the Si adatom on Si/Ta-terminated CuAl2-type Ta2Si(101) (ideal cut, lowest-energy termination) was studied in DFT-PBEsol (remark: the same calculation in r2SCAN missed its lab check on pure metals' adatoms; this ideal face wouldn't be stable in equilibrium; the path runs obliquely to this direction), where its hopping barrier along [-1-11] equals 2.22 eV and its hopping barrier across [-1-11] equals 2.22 eV.
Within DFT (LDA), wz-ZnO with a cation-site Mg concentration of 16.7% ((0001) layer biaxially strained by 0%, one Zn40Mg8O48 quasirandom cell, no configurational averaging) (remark: not checked against measurements) is found to have a lattice parameter a of 3.195 Å and a lattice parameter c of 5.138 Å.
Within B2GP-PLYP-D3(BJ)//ωB97X-D3(BJ), the gas-phase dissociation GaMe(NCO) → GaMe + NCO (remark: not checked against measurements) is found to have a BDE at 0 K of 3.04 eV.
Within RPBE ΔSCF on r²SCAN+rVV10 geometries, a surface Ru atom (bonded to 6 Al and 4 Ru, and to Ti of the adsorbate; level with the adsorbate-free surface's top heavy atom) beside reacted TiBr4 (split into Br3Ti (on Al and Ru) and Br (on Ru)) on clean RuAl(110) (areal coverage of 1.00 per square nanometer) (remark: its lab check passed, but had no case like this; its calibration, in a metal, may not carry over; other products may be lower) is found to have a BE(Ru 3d5/2) relative to the Fermi edge with single-line experimental calibration of 279.19 eV.
the gas-phase dissociative electron attachment e⁻ + GaMe2(GeH3) → GaMe(GeH3)⁻ + CH3 was studied in CCSD(T)//ωB97X-D3(BJ) (remark: not checked against measurements), where its thermochemical threshold at 0 K equals 1.53 eV.
Within HISS, an O vacancy with added NH near the interface of amorphous Al2O3 on amorphous InGaZnO4 (a-InGaZnO4 side of interface 1, d = 2.4 Å) (remark: one site in one model; a metastable level in HSE06; the same calculation in HSE06 missed its lab check) is found to have an ε(+2/+1) − E_VBM, a-InGaZnO4 of 1.63 eV and an ε(+1/0) − E_VBM, a-InGaZnO4 of 1.53 eV.
Within DFT (r2SCAN), an In atom (bonded to 5 O; 3.92 Å from the defect) at an O vacancy holding one H (charge -1; as H on metal; the missing O was bonded to 2 In and 1 Ga; nearest metals Ga at 1.9 Å, In at 2.0 Å, In at 3.1 Å, Zn at 3.1 Å and In at 3.8 Å) in low-density amorphous structure of InGaZnO4 at 4.75 grams per cubic centimetre (remark: such values missed their lab check, which had only other elements; a learned potential made the glass; it may ionize in a larger cell; metals trap two of the electrons, and in HSE06 such forms are almost never as stable as charge +1) is found to have a ¹¹⁵In quadrupolar coupling constant C_Q of 200 MHz and an asymmetry parameter η of the electric field gradient tensor of 0.81.
A C atom (in C2F3O; bonded to O and C, and to Si and Ni of the surface) of reacted CF3COOH (split into OH (on Si) and C2F3O (on Ni and Si)) on clean NiSi(010) surface (indexed in Pnma with b as the shortest axis) (areal coverage of 0.89 per square nanometer) was studied in PBEsol ΔSCF on r²SCAN+rVV10 geometries (remark: not checked against measurements; the thin slab distorts; the surface is metastable, as it has a lower form; other products may be lower), where its C 1s core-electron binding energy shift (ΔCEBE) from C attached to 2 O and another C in an isolated CF3COOH molecule, with the adsorbate-free slab's work function added equals -6.87 eV.
a 4-layer stack of BN in Ab Ca Ac Ca stacking (sites lettered from the bottom, anions in capitals) was studied in optB86b-vdW (remark: not checked against measurements), where its in-plane lattice constant held at the single-layer value equals 2.510 Å, its interlayer binding energy per interface equals 25.24 meV Å⁻², its electrostatic potential of the top vacuum region relative to the bottom one equals -143.3 mV and its 2D electric polarization along the upward surface normal equals -1.269 pC/m.
Within r²SCAN+rVV10, the initially clean (100) surface of cubic TaN after 5.2 N per nm² were each replaced by 3 F (0.77 nm² surface cell) (remark: a rebuilt layer, which a real surface needn't reach; r2SCAN+rVV10's magnetism here may be an artefact; the slab may be too thin; the starting surface has a lower form) is found to have a pre-modification mean Bader charge of surface Ta that becomes bonded to 1 added F of 1.94 e, a mean net atomic charge (Bader) after modification, surface Ta with 1 added F neighbours of 2.03 e, an initial mean bond distance to back-bonded N neighbours, intact bonds, for surface Ta that takes up 1 added F of 2.198 Å and a mean Ta–N back-bond length after modification, intact back bonds of surface Ta bonded to 1 added F of 2.202 Å.
an isolated pair of neutral Sr and Mo atoms (lowest electronic state found, relative to the separate atoms) was studied in scalar-relativistic PBE0 (remark: not checked against measurements), where its pair potential V(r) at r = 1.4 Å equals 34.98 eV, its pair potential V(r) at r = 1.5 Å equals 22.48 eV, its pair potential V(r) at r = 1.6 Å equals 14.33 eV, its pair potential V(r) at r = 1.8 Å equals 5.860 eV, its pair potential V(r) at r = 2 Å equals 2.842 eV and its pair potential V(r) at r = 2.2 Å equals 1.521 eV.
a Ge dangling bond (backed by two Si and one Ge) near the interface of SiO2 on relaxed Si0.5Ge0.5(001) (0.9 Å into the Si0.5Ge0.5 from interface 1, total charge 0, reaction: Ge• + H2O → Ge-OH + H) was studied in r²SCAN + harmonic transition-state theory (remark: one path at one site in one model; the released atom ends up bonded, not free; the products have a lower arrangement; only H's modes are counted; no tunnelling; not checked against measurements), where its deuterium kinetic isotope effect (k_H/k_D) for the backward reaction at 125 °C equals 2.2 and its deuterium kinetic isotope effect (k_H/k_D) for the backward reaction at 400 °C equals 1.7.
P42/nmc ZrO2 containing 6.25 cation% Si and non-compensating O vacancies on 3.12% of the O sublattice (0 GPa, Zr30Si2O62 quasirandom supercell, single configuration) was studied in r²SCAN+rVV10 (remark: not checked against measurements), where its mean electronic dielectric constant equals 5.38.
The reaction Zr-O + NH3 → Zr-NH2 + H-O of one molecule with one Zr-O bond in ZrO2 glass (single typical site: bond length 2.02 Å, Zr under attack with 7 O neighbors, departing O with 3 Zr neighbors and angles to the bond of 107° and 145°) was studied in r²SCAN+rVV10 (remark: this method missed its lab check on reaction energies; a learned potential made the glass; other bonds change too; the search is unsure in glasses with a metal; the attacked bond doesn't fully break), where its reaction energy ΔE referenced to the isolated molecule and the bare glass, negative if favorable equals 1.71 eV.
the aqueous conversion of [Ce(C3H3O4)(OH)(H2O)6]²⁺ (square antiprismatic, singlet, ligand bound by 1 carboxyl O, protonated at carboxyl O) to [Ce(C3H3O4)(OH)(H2O)5]²⁺ (pentagonal bipyramidal, singlet, ligand bound by 1 carboxyl O, protonated at carboxyl O) (balanced by liquid water; ligand, in any protonation state: malonate) was studied in LC-ωPBE-D3(BJ)/SMD//B3LYP-D4 with no outer waters (remark: not checked against measurements), where its standard Gibbs energy difference (products − reactants) at 25 °C equals 6.4 kJ mol⁻¹.
Ti vacancy in Al2Ti (space group Cmmm) (with the a axis shorter than b) was studied in DFT (r2SCAN) (remark: not checked against measurements; uses lower magnetic states in which it wasn't relaxed), where its migration volume along b equals 1.5 Å³, its harmonic transition state theory (hTST) attempt frequency for jumps along b equals 38 THz and its magnitude of the imaginary frequency at the saddle point along b equals 3.0 THz.